Simulation summary

[r2SCAN-D4//ωB97X-D3(BJ)] the gas-phase ion-pair formation e⁻ + Cr(C6H6)(CO)3 → Cr(CO)3⁻ + C6H6⁺ + e⁻ (remark: not checked against measurements; the double hybrid and the other functionals disagree; a ground state's spin is unsure): 0 K thermochemical limit for the reaction = 10.53 eV
[CCSD(T)//ωB97X-D3(BJ)] gas-phase dissociative ionization e⁻ + InMe2(SMe) → InMe2 + SMe⁺ (rearranged) + 2 e⁻ (remark: not checked against measurements): 0 K thermochemical limit for the reaction = 11.05 eV
[CCSD(T)//ωB97X-D3(BJ)] gas-phase dissociative ionization e⁻ + AuCl(PMe3) → AuCl⁺ + PMe3 + 2 e⁻ (remark: not checked against measurements): 0 K thermochemical limit for the reaction = 13.52 eV
[PBE0-D3(BJ)//ωB97X-D3(BJ)] gas-phase ion-pair formation e⁻ + ZrPh(OMe)3 → Zr(OMe)3⁺ + Ph⁻ + e⁻ (remark: not checked against measurements): 0 K thermochemical limit for the reaction = 8.36 eV
[PBE0-D3(BJ)//ωB97X-D3(BJ)] gas-phase dissociative electron attachment e⁻ + LaH(OiPr)2 → LaH(OiPr) + OiPr⁻ (remark: not checked against measurements): 0 K thermochemical limit for the reaction = 3.02 eV
[B2GP-PLYP-D3(BJ)//ωB97X-D3(BJ)] the gas-phase ion-pair formation e⁻ + Mn(EtCp)(OH) → Mn(OH)⁺ + EtCp⁻ + e⁻ (remark: not checked against measurements): 0 K thermochemical limit for the reaction = 8.96 eV
[B2GP-PLYP-D3(BJ)//ωB97X-D3(BJ)] the gas-phase ion-pair formation e⁻ + IrCp(CO)(thf) → Ir(CO)(thf)⁺ + Cp⁻ + e⁻, thf: tetrahydrofuran (remark: not checked against measurements): 0 K thermochemical limit for the reaction = 8.62 eV
[r2SCAN-D4//ωB97X-D3(BJ)] gas-phase ion-pair formation e⁻ + Zr(NMe2)3(O2CH) → Zr(NMe2)3⁺ + O2CH⁻ + e⁻ (remark: not checked against measurements): 0 K thermochemical limit for the reaction = 7.28 eV
[B2GP-PLYP-D3(BJ)//ωB97X-D3(BJ)] gas-phase ion-pair formation e⁻ + AsH2(hmds) → AsH(hmds)⁺ + H⁻ + e⁻, hmds: bis(trimethylsilyl)amido (remark: not checked against measurements): 0 K thermochemical limit for the reaction = 8.83 eV
[B2GP-PLYP-D3(BJ)//ωB97X-D3(BJ)] gas-phase ion-pair formation e⁻ + V(NtBu)F3 → V(NtBu)F2⁺ + F⁻ + e⁻ (remark: not checked against measurements): 0 K thermochemical limit for the reaction = 10.38 eV
[r2SCAN-D4//ωB97X-D3(BJ)] gas-phase dissociative electron attachment e⁻ + Te(NH2)(OtBu) → Te(OtBu)⁻ + NH2 (remark: not checked against measurements): 0 K thermochemical limit for the reaction = 0.48 eV
[B2GP-PLYP-D3(BJ)//ωB97X-D3(BJ)] the gas-phase dissociative electron attachment e⁻ + VPhCl3 → VCl3 + Ph⁻ (remark: not checked against measurements): 0 K thermochemical limit for the reaction = 1.51 eV